Simulation summary

* PdSnSe2 (space group R-3m): r²SCAN+SOC formation energy -0.3 eV atom⁻¹
* ordered Sn0.2Ge0.8S0.2Te0.7Se0.1 (space group Pm): PBEsol formation energy -0.2 eV atom⁻¹
* Ag2GeS3 (space group Cc): HSE06 formation energy -0.3 eV atom⁻¹ [measured: Ag2GeS3 (Cmc21): formation enthalpy = -198 kJ/mol (298 K, EMF)]
* Zr6TeSSe10 (space group P1): r²SCAN+rVV10 formation energy -1.6 eV atom⁻¹